Simulation summary

compound; case; theory; remark; result
OH-terminated amorphous Al2O3 (7.2 OH nm⁻²); "C atom (bonded to H, 2 C and Mg; one of 2 alike) of intact adsorbed MgCp2, surface concentration Γ = 0.90 nm⁻²"; PBEsol ΔSCF on r2SCAN+rVV10 geometries; "its lab check passed, but had no case like this; one small patch, and a learned potential made the glass; the surface is metastable, as it has a lower form; partly dissociated, with a bond stretched by over 18%; a bond of the surface opens"; C 1s binding energy (referenced to the vacuum level of the adsorbate-free surface, calibrated to one measured line) 288.02 eV
α-cristobalite SiO2(101) with 4.9 single silanols per nm²; "C atom (in C10H23MoN3; bonded to 3 H and N) of the adsorbed product of the step O-Mo(NtBu)2(NMe2)* + O → O-Mo(NtBu)2(NMeCH2)* + OH (earlier: Mo(NtBu)2(NMe2)2 binds at O-H and loses NMe2 as HNMe2), coverage 0.61 per nm²"; PBEsol ΔSCF on r2SCAN+rVV10 geometries; "its lab check passed, but had no case like this; the product may have lower forms"; C 1s binding energy (referenced to the vacuum level of the adsorbate-free surface, calibrated to one measured line) 291.72 eV
gaseous bis(ethylcyclopentadienyl)ruthenium (Ru(EtCp)2); "C atom (bonded to H, 2 C and Ru; the lower in binding energy of 2 such; one of 4 alike), molecule in vacuo"; HSE06 ΔSCF on r2SCAN+rVV10 geometries; its lab check passed, but lacked some of these elements; "vacuum-referenced C 1s core-level binding energy calibrated against one experimental peak 289.85 eV; C 1s core-level shift with respect to C bound to 4 H atoms in gaseous CH4 -0.99 eV"
TiN(111) slab capped by a complete O plane in place of the next N plane, with one O–H bond per three capping O atoms; "C atom (in C2H8N, which has no bond to the surface; bonded to 3 H and N; one of 2 alike) of reacted HNMe2 (turned into C2H8N (with H from the slab, with no bond to the surface)), surface concentration Γ = 1.08 nm⁻²"; r2SCAN ΔSCF on r2SCAN+rVV10 geometries; "its lab check passed, but had no case like this; an idealized termination; other products may be lower; the hole is probably overscreened in this small cell; a charge-transfer final state, so the main line may lie higher"; C 1s core-level binding energy relative to EF (calibrated against one experimental peak) 287.87 eV
bare NiAl(110); "C atom (bonded to 3 H and C; one of 2 alike) of intact adsorbed HNEt2, coverage 1.08 per nm²"; PBEsol ΔSCF on r2SCAN+rVV10 geometries; "its lab check passed, but had no case like this; the hole is probably overscreened in this small cell"; C 1s core-level binding energy relative to EF (calibrated against one experimental peak) 285.17 eV
clean (110) surface of molybdenum; "C atom (in C10H24MoN3; bonded to 3 H and N; one of 2 alike) of reacted Mo(NtBu)2(NMe2)2 (split into C10H24MoN3 (on Mo) and C2H6N (on Mo)), surface concentration Γ = 0.65 nm⁻²"; r2SCAN ΔSCF on r2SCAN+rVV10 geometries; "its lab check passed, but had no case like this; other products may be lower"; C 1s core-level binding energy relative to EF (calibrated against one experimental peak) 285.49 eV
clean Si(100)-p(2×2) surface with asymmetric dimers; "C atom (bonded to 3 H and C; C-C 1.53 Å; one of 2 alike) of intact adsorbed AlEt3, surface concentration Γ = 0.85 nm⁻²"; PBEsol ΔSCF on r2SCAN+rVV10 geometries; "its lab check passed, but had no case like this; at best metastable, as a reacted form is lower"; C 1s binding energy (referenced to the vacuum level of the adsorbate-free surface, calibrated to one measured line) 288.92 eV
hydroxylated monoclinic HfO2(-111) surface (2.3 terminal OH/nm², 2.3 bridging OH/nm²); "C atom (in C3H9HfNO; bonded to 2 H, N and C) of the adsorbed product of the step (O)2Hf(NEtMe)2* + H2O → (O)2Hf(NEtMe)(OH)* + HNEtMe (earlier: Hf(NEtMe)4 binds at O-H and loses NEtMe as HNEtMe, then the grafted group loses NEtMe as HNEtMe to another O-H), surface concentration Γ = 0.76 nm⁻²"; r2SCAN ΔSCF on r2SCAN+rVV10 geometries; "its lab check passed, but had no case like this; the product may have lower forms"; C 1s binding energy (referenced to the vacuum level of the adsorbate-free surface, calibrated to one measured line) 290.78 eV
hydroxylated m-ZrO2(-111) slab with 4.5 bridge-bonded OH per nm² of surface; "C atom (in C6H5S; bonded to 2 C and S) of reacted PhSH (split into C6H5S (on Zr) and H (on O)), surface concentration Γ = 0.75 nm⁻²"; HSE06 ΔSCF on r2SCAN+rVV10 geometries; "its lab check passed, but had no case like this; other products may be lower"; C 1s binding energy (referenced to the vacuum level of the adsorbate-free surface, calibrated to one measured line) 289.58 eV
amorphous Si3N4 with 4.3 NH2 and 4.3 NH per nm²; "C atom (bonded to H, N and C; one of 2 alike) of intact adsorbed pyridine, coverage 0.86 per nm²"; PBEsol ΔSCF on r2SCAN+rVV10 geometries; "its lab check passed, but had no case like this; one small patch, and a learned potential made the glass; the surface is metastable, as it has a lower form; less sure, as electrons probably drifted into a level that the hole pulls down"; C 1s binding energy (referenced to the vacuum level of the adsorbate-free surface, calibrated to one measured line) 290.14 eV
clean RuAl(110); "C atom (in C4H11NSi; bonded to 3 H and C; C-C 1.51 Å) of reacted SiH3(NEt2) (split into C4H11NSi (on Al and Ru) and 2 × H (on Ru)), surface concentration Γ = 1.00 nm⁻²"; PBEsol ΔSCF on r2SCAN+rVV10 geometries; "its lab check passed, but had no case like this; other products may be lower"; C 1s core-level binding energy relative to EF (calibrated against one experimental peak) 284.52 eV
clean AlN(10-10); "C atom (in C6H18HfN3; bonded to 3 H and N; C-N 1.46 Å) of the adsorbed product of the step Hf(NMe2)4 → Hf(NMe2)3* + NMe2*, surface concentration Γ = 1.08 nm⁻²"; r2SCAN ΔSCF on r2SCAN+rVV10 geometries; "its lab check passed, but had no case like this; the product may have lower forms"; C 1s binding energy (referenced to the vacuum level of the adsorbate-free surface, calibrated to one measured line) 290.33 eV